Simulation summary

ordered Ge0.75Si0.25 in Pmma
functional: r²SCAN
remark: without LO-TO splitting
highest-frequency Γ mode without LO–TO splitting: 405 cm^-1

ordered In0.4Ga0.6N in R3m
functional: GGA-PBEsol
remark: without LO-TO splitting
highest-frequency Γ mode without LO–TO splitting: 697 cm^-1

V3S2 in I4/mmm, at 1.5 GPa
functional: HSE06+D3(BJ)
remark: without LO-TO splitting
highest-frequency Γ mode without LO–TO splitting: 443 cm^-1

Rb2CsKAg4S4 in C2/m
functional: r²SCAN
remark: without LO-TO splitting
highest-frequency Γ mode without LO–TO splitting: 272 cm^-1

In3Al2NP4 in R3m
functional: PET-OMAD-S (machine-learned potential)
remark: without LO-TO splitting
highest-frequency Γ mode without LO–TO splitting: 685 cm^-1

hexagonal close-packed Ir
functional: GGA-PBEsol
remark: without LO-TO splitting
highest-frequency Γ mode without LO–TO splitting: 206 cm^-1

AuAt in F-43m
functional: PET-MAD-S 1.6 (machine-learned potential)
remark: without LO-TO splitting
highest-frequency Γ mode without LO–TO splitting: 56 cm^-1

antiperovskite Ni3ZnC, ε_biax = -0.8% in the (001) plane
functional: HSE
remark: without LO-TO splitting
highest-frequency Γ mode without LO–TO splitting: 583 cm^-1

ZnLi3 in Pm-3m, fixed ZnAg3 cell
functional: GGA-PBEsol
remark: without LO-TO splitting
highest-frequency Γ mode without LO–TO splitting: 412 cm^-1

Ti2PdAl3 in R-3m
functional: r²SCAN
remark: without LO-TO splitting
highest-frequency Γ mode without LO–TO splitting: 516 cm^-1

Y2ZnAlC in P4/mmm
functional: PET-OMat-S (machine-learned potential)
remark: without LO-TO splitting
highest-frequency Γ mode without LO–TO splitting: 822 cm^-1

CuSnF6 in P-1
functional: HSE
remark: without LO-TO splitting
highest-frequency Γ mode without LO–TO splitting: 636 cm^-1